With r2SCAN+rVV10 shifted to the HSE06 gap, we obtain for triclinic C16H38I2N4O2 (space group P-1, No. 2) an optical absorption edge at 1 μm⁻¹ (direct transitions only) of 4.84 eV, a calculated excess of the optical onset over the energy gap of 0.03 eV, an optical absorption edge at 10 μm⁻¹ (direct transitions only) of 6.35 eV, an α_direct at λ = 589 nm of 0.00 per μm and an ideal solar cell efficiency η (thickness L = 0.5 μm, direct absorption) of 0.0 %. With r2SCAN+rVV10 shifted to the HSE06 gap, we obtain for monoclinic C8H7KO2S (space group P21/c, No. 14) an optical absorption edge at 1 μm⁻¹ (direct transitions only) of 4.34 eV, a calculated excess of the optical onset over the energy gap of 0.03 eV, an optical absorption edge at 10 μm⁻¹ (direct transitions only) of 4.49 eV, an α_direct at λ = 589 nm of 0.00 per μm and an ideal solar cell efficiency η (thickness L = 0.5 μm, direct absorption) of 0.0 %. Calculations on orthorhombic Al4BaO7 (space group Pnma, No. 62) with r2SCAN shifted to the HSE06 gap yield an optical absorption edge at 1 μm⁻¹ (direct transitions only) of 6.55 eV, a calculated excess of the optical onset over the energy gap of 0.52 eV, an optical absorption edge at 10 μm⁻¹ (direct transitions only) of 7.36 eV, an α_direct at λ = 589 nm of 0.00 per μm and an ideal solar cell efficiency η (thickness L = 0.5 μm, direct absorption) of 0.0 %. Calculations on triclinic C21H24O11 (space group P1, No. 1) with r2SCAN+rVV10 shifted to the HSE06 gap yield an optical absorption edge at 1 μm⁻¹ (direct transitions only) of 4.45 eV, a calculated excess of the optical onset over the energy gap of 0.00 eV, an optical absorption edge at 10 μm⁻¹ (direct transitions only) of 4.45 eV, an α_direct at λ = 589 nm of 0.00 per μm and an ideal solar cell efficiency η (thickness L = 0.5 μm, direct absorption) of 0.0 %. Calculations on Pb2CoTeO6 (space group P-1) with r2SCAN+U shifted to the HSE06 gap yield an optical absorption edge at 1 μm⁻¹ (direct transitions only) of 4.03 eV, a calculated excess of the optical onset over the energy gap of 0.66 eV, an optical absorption edge at 10 μm⁻¹ (direct transitions only) of 4.36 eV, an α_direct at λ = 589 nm of 0.00 per μm and an ideal solar cell efficiency η (thickness L = 0.5 μm, direct absorption) of 0.1 %. With r2SCAN shifted to the HSE06 gap, we obtain for MgIn2F8 (space group C2/m) an optical absorption edge at 1 μm⁻¹ (direct transitions only) of 6.50 eV, a calculated excess of the optical onset over the energy gap of 0.08 eV, an optical absorption edge at 10 μm⁻¹ (direct transitions only) of 7.50 eV, an α_direct at λ = 589 nm of 0.00 per μm and an ideal solar cell efficiency η (thickness L = 0.5 μm, direct absorption) of 0.0 %. With r2SCAN shifted to the HSE06 gap, we obtain for tetragonal Li2O2 (space group P42/mnm, No. 136) an optical absorption edge at 1 μm⁻¹ (direct transitions only) of 5.82 eV, a calculated excess of the optical onset over the energy gap of 0.41 eV, an optical absorption edge at 10 μm⁻¹ (direct transitions only) of 6.10 eV, an α_direct at λ = 589 nm of 0.00 per μm and an ideal solar cell efficiency η (thickness L = 0.5 μm, direct absorption) of 0.0 %. Calculations on monoclinic C2H9MnNO7P2 (space group Cc, No. 9) with r2SCAN+U+rVV10 shifted to the HSE06 gap yield an optical absorption edge at 1 μm⁻¹ (direct transitions only) of 6.42 eV, a calculated excess of the optical onset over the energy gap of 0.74 eV, an optical absorption edge at 10 μm⁻¹ (direct transitions only) of 8.05 eV, an α_direct at λ = 589 nm of 0.00 per μm and an ideal solar cell efficiency η (thickness L = 0.5 μm, direct absorption) of 0.0 %. With r2SCAN+rVV10 shifted to the HSE06 gap, we obtain for monoclinic O3PbTi (space group P21/m, No. 11) an optical absorption edge at 1 μm⁻¹ (direct transitions only) of 4.33 eV, an optical absorption edge at 10 μm⁻¹ (direct transitions only) of 4.42 eV and an α_direct at λ = 589 nm of 0.00 per μm. With r2SCAN+rVV10 shifted to the HSE06 gap, we obtain for triclinic C9H12OS5 (space group P-1, No. 2) an optical absorption edge at 1 μm⁻¹ (direct transitions only) of 3.01 eV, a calculated excess of the optical onset over the energy gap of 0.05 eV, an optical absorption edge at 10 μm⁻¹ (direct transitions only) of 3.25 eV, an α_direct at λ = 589 nm of 0.00 per μm and an ideal solar cell efficiency η (thickness L = 0.5 μm, direct absorption) of 4.4 %. Calculations on hexagonal CsH4LiN2 (space group P6222, No. 180) with r2SCAN shifted to the HSE06 gap yield an optical absorption edge at 1 μm⁻¹ (direct transitions only) of 3.80 eV, a calculated excess of the optical onset over the energy gap of 0.13 eV, an optical absorption edge at 10 μm⁻¹ (direct transitions only) of 5.47 eV, an α_direct at λ = 589 nm of 0.00 per μm and an ideal solar cell efficiency η (thickness L = 0.5 μm, direct absorption) of 0.3 %. Calculations on orthorhombic Au2CaF8 (space group Pnnm, No. 58) with r2SCAN shifted to the HSE06 gap yield an optical absorption edge at 1 μm⁻¹ (direct transitions only) of 4.78 eV, a calculated excess of the optical onset over the energy gap of 0.04 eV, an optical absorption edge at 10 μm⁻¹ (direct transitions only) of 6.46 eV, an α_direct at λ = 589 nm of 0.00 per μm and an ideal solar cell efficiency η (thickness L = 0.5 μm, direct absorption) of 0.0 %. With r2SCAN shifted to the HSE06 gap, we obtain for monoclinic Be2F8SrZn (space group C2/m, No. 12) an optical absorption edge at 1 μm⁻¹ (direct transitions only) of 9.20 eV, a calculated excess of the optical onset over the energy gap of 0.70 eV, an optical absorption edge at 10 μm⁻¹ (direct transitions only) of 10.22 eV, an α_direct at λ = 589 nm of 0.00 per μm and an ideal solar cell efficiency η (thickness L = 0.5 μm, direct absorption) of 0.0 %. With r2SCAN+rVV10 shifted to the HSE06 gap, we obtain for orthorhombic La2LiRbS4 (space group Cmcm, No. 63) an optical absorption edge at 1 μm⁻¹ (direct transitions only) of 3.31 eV, a calculated excess of the optical onset over the energy gap of 0.48 eV, an optical absorption edge at 10 μm⁻¹ (direct transitions only) of 3.57 eV, an α_direct at λ = 589 nm of 0.00 per μm and an ideal solar cell efficiency η (thickness L = 0.5 μm, direct absorption) of 2.2 %. Calculations on C6H14Cl4N2Pd (space group P-1) with r2SCAN+rVV10 shifted to the HSE06 gap yield an optical absorption edge at 1 μm⁻¹ (direct transitions only) of 3.59 eV, a calculated excess of the optical onset over the energy gap of 0.42 eV, an optical absorption edge at 10 μm⁻¹ (direct transitions only) of 4.65 eV, an α_direct at λ = 589 nm of 0.00 per μm and an ideal solar cell efficiency η (thickness L = 0.5 μm, direct absorption) of 1.7 %. Calculations on orthorhombic Br3FeNa (space group Ama2, No. 40) with r2SCAN+U+rVV10 shifted to the HSE06 gap yield an optical absorption edge at 1 μm⁻¹ (direct transitions only) of 3.79 eV, a calculated excess of the optical onset over the energy gap of 0.10 eV, an optical absorption edge at 10 μm⁻¹ (direct transitions only) of 4.75 eV, an α_direct at λ = 589 nm of 0.00 per μm and an ideal solar cell efficiency η (thickness L = 0.5 μm, direct absorption) of 0.3 %. With r2SCAN+rVV10 shifted to the HSE06 gap, we obtain for orthorhombic ClCuF (space group Pmmn, No. 59) an optical absorption edge at 1 μm⁻¹ (direct transitions only) of 3.31 eV, a calculated excess of the optical onset over the energy gap of 0.05 eV, an optical absorption edge at 10 μm⁻¹ (direct transitions only) of 3.51 eV, an α_direct at λ = 589 nm of 0.00 per μm and an ideal solar cell efficiency η (thickness L = 0.5 μm, direct absorption) of 2.3 %. Calculations on triclinic FeO6S2 (space group P-1, No. 2) with r2SCAN+U shifted to the HSE06 gap yield an optical absorption edge at 1 μm⁻¹ (direct transitions only) of 3.98 eV, a calculated excess of the optical onset over the energy gap of 0.17 eV, an optical absorption edge at 10 μm⁻¹ (direct transitions only) of 5.44 eV, an α_direct at λ = 589 nm of 0.00 per μm and an ideal solar cell efficiency η (thickness L = 0.5 μm, direct absorption) of 0.1 %. Calculations on trigonal FeO6TeY (space group P-31c, No. 163) with r2SCAN+U shifted to the HSE06 gap yield an optical absorption edge at 1 μm⁻¹ (direct transitions only) of 3.93 eV, a calculated excess of the optical onset over the energy gap of 0.06 eV, an optical absorption edge at 10 μm⁻¹ (direct transitions only) of 4.61 eV, an α_direct at λ = 589 nm of 0.00 per μm and an ideal solar cell efficiency η (thickness L = 0.5 μm, direct absorption) of 0.1 %. With r2SCAN+rVV10 shifted to the HSE06 gap, we obtain for rhombohedral ClFINp (space group R3m, No. 160) an optical absorption edge at 1 μm⁻¹ (direct transitions only) of 3.51 eV, a calculated excess of the optical onset over the energy gap of 0.00 eV, an optical absorption edge at 10 μm⁻¹ (direct transitions only) of 3.54 eV, an α_direct at λ = 589 nm of 0.00 per μm and an ideal solar cell efficiency η (thickness L = 0.5 μm, direct absorption) of 1.2 %. With r2SCAN+rVV10 shifted to the HSE06 gap, we obtain for monoclinic Br6Cs2K3Na (space group C2/m, No. 12) an optical absorption edge at 1 μm⁻¹ (direct transitions only) of 5.45 eV, a calculated excess of the optical onset over the energy gap of 0.05 eV, an optical absorption edge at 10 μm⁻¹ (direct transitions only) of 6.25 eV, an α_direct at λ = 589 nm of 0.00 per μm and an ideal solar cell efficiency η (thickness L = 0.5 μm, direct absorption) of 0.0 %. Calculations on monoclinic BeF6GdTl (space group P21/m, No. 11) with r2SCAN shifted to the HSE06 gap yield an optical absorption edge at 1 μm⁻¹ (direct transitions only) of 7.00 eV, a calculated excess of the optical onset over the energy gap of 0.26 eV, an optical absorption edge at 10 μm⁻¹ (direct transitions only) of 7.61 eV, an α_direct at λ = 589 nm of 0.00 per μm and an ideal solar cell efficiency η (thickness L = 0.5 μm, direct absorption) of 0.0 %. Calculations on trigonal O8P2Rb3Sc (space group P-3m1, No. 164) with r2SCAN shifted to the HSE06 gap yield an optical absorption edge at 1 μm⁻¹ (direct transitions only) of 6.43 eV, a calculated excess of the optical onset over the energy gap of 0.22 eV, an optical absorption edge at 10 μm⁻¹ (direct transitions only) of 6.68 eV, an α_direct at λ = 589 nm of 0.00 per μm and an ideal solar cell efficiency η (thickness L = 0.5 μm, direct absorption) of 0.0 %. Calculations on rhombohedral Br8CsTlV2 (space group R-3, No. 148) with r2SCAN+U+rVV10 shifted to the HSE06 gap yield an optical absorption edge at 1 μm⁻¹ (direct transitions only) of 3.02 eV, a calculated excess of the optical onset over the energy gap of 0.04 eV, an optical absorption edge at 10 μm⁻¹ (direct transitions only) of 3.09 eV, an α_direct at λ = 589 nm of 0.00 per μm and an ideal solar cell efficiency η (thickness L = 0.5 μm, direct absorption) of 3.8 %.